[PET-OMAD-S (machine-learned potential)] NbLaSi3 (space group P6_3/mmc, hexagonal), neutral missing niobium atom, 30-site supercell, all Δμ = 0 relative to the elemental phases: energy of formation = 2.4 eV
[WC] Mg2SeTe (space group R3m, rhombohedral), neutral missing tellurium atom, 52-site supercell, all Δμ = 0 relative to the elemental phases (remark: doubtful: it includes the strain energy of another functional's geometry): energy of formation = 2.9 eV
[r²SCAN] CrLi2NaO4 (space group I-42m, tetragonal), neutral lithium antisite on the chromium site, 32-site supercell, all Δμ = 0 relative to the elemental phases: energy of formation = 7.5 eV
[r²SCAN] RuNiCu2Al4 (space group Amm2), neutral Ru vacancy, 32-atom cell, from the pure elements: energy of formation = 1.7 eV
[PBEsol] Y3Ir2In4 (space group P-6), neutral Ir-on-Y antisite, 27-atom cell, from the pure elements: energy of formation = 3.3 eV
[PBEsol] PtZr2Mg (space group P4mm, tetragonal), neutral missing zirconium atom (13-fold site), 32-site supercell, all Δμ = 0 relative to the elemental phases: energy of formation = 3.4 eV
[HSE06] AlGa3Y4 (space group Pmm2, orthorhombic), neutral native aluminum interstitial, 32-site supercell, all Δμ = 0 relative to the elemental phases (remark: doubtful: it includes the strain energy of another functional's geometry): energy of formation = 0.8 eV
[r²SCAN+SOC] Ga2CaBaSi2 (space group P6_3/mmc, hexagonal), neutral gallium antisite on the silicon site, 36-site supercell, all Δμ = 0 relative to the elemental phases: energy of formation = -0.2 eV